We ran r²SCAN on LiCa6Ni3O12 (space group C2, monoclinic) and found that its calculated band gap is 1.04 eV.
When Fe2AlMoO6 (space group R3, rhombohedral) is calculated with HSE, the calculated band gap is 1.46 eV.
When PtCu2P2 (space group I4/mcm, tetragonal) is calculated with r2SCAN+rVV10, the calculated band gap is 0.00 eV.
When AgCo(SeO3)2 (space group P2_1/c, monoclinic) is calculated with HSE, the calculated band gap is 2.06 eV.
We ran r²SCAN on SrMo2O5 (space group Cccm, orthorhombic) and found that its calculated band gap is 0.00 eV.
When lithium tetrachloroaluminate (space group I-4, tetragonal) is calculated with HSE, the calculated band gap is 7.11 eV.
When TiPd3Si3 (space group Pm) is calculated with r²SCAN, the calculated band gap is 0.00 eV.
When CsWN2 (space group Fd-3m, cubic) is calculated with r²SCAN, the calculated band gap is 0.00 eV.
When Pd2TiO6 (space group P2/m, monoclinic) is calculated with r2SCANh, the calculated band gap is 1.04 eV.
When Nd2Zr3N3 (space group P21/m) (no spin) is calculated with r²SCAN (remark: 4f levels left out), the calculated band gap is 0.00 eV.
When IrMo3Te5 (space group P1, triclinic) is calculated with r2SCAN+rVV10, the calculated band gap is 0.00 eV.
When CrZrSe3F (space group P-1, triclinic) is calculated with r2SCAN+rVV10, the calculated band gap is 0.00 eV.
We ran r2SCAN+rVV10 on RuSiO6 (space group P-1, triclinic) and found that its calculated band gap is 0.39 eV.
When MgMn3CoNi3 (space group Pmmm) is calculated with r²SCAN, the calculated band gap is 0.00 eV.
When Zn11Sn3Ge4Sb2Te10 (space group I-4m2) is calculated with HSE, the calculated band gap is 0.27 eV.
We ran r2SCAN+rVV10 on Bi2Mg8Te5 (space group I-4m2) and found that its calculated band gap is 1.38 eV.